Simulation summary

[HSE06+D3] S3Zr [P21/m, no. 11], uniaxially strained by -2.25% along [001], zero transverse strain: calculated VBM–CBM gap = 2.00 eV; vs experimental value: unstrained S3Zr (monoclinic, P21/m): optical gap = 2.17 eV (single crystal, optical transmission)
[r2SCAN] Y2Mo2O7 [Fd-3m], -0.8% uniaxial strain along [001]: calculated VBM–CBM gap = 0.00 eV
[PBEsol+D3(BJ)] HgSbP [R3m], on the lattice of HgAsP: calculated VBM–CBM gap = 0.00 eV
[HSE06+D3(BJ)] As2Cu2SSe [Pc, no. 7]: calculated VBM–CBM gap = 0.00 eV
[r2SCAN-L] BaGa4O7 [Pmn21, no. 31], +0.5% (001) biaxial strain: calculated VBM–CBM gap = 3.13 eV
[PBEsol] LaPb2PtSi [I4mm, no. 107]: calculated VBM–CBM gap = 0.00 eV
[HSEsol] Co5Ni3 [I-4m2]: calculated VBM–CBM gap = 0.00 eV
[HSE06] AuNb8Ni3 [C2/m, no. 12]: calculated VBM–CBM gap = 0.00 eV